DFT results

AlGaN:Si (Al content 55%, Si concentration 10^17.9 cm⁻³, T_growth = 1050 °C, Δμ(N) = −0.5 eV) by r2SCAN (Freysoldt) => log₁₀(n/cm⁻³) 17.71, log10 of the total cation vacancy concentration (free and bound) in cm⁻³ 14.70, supersaturation of the n-type dopant 0.0566 eV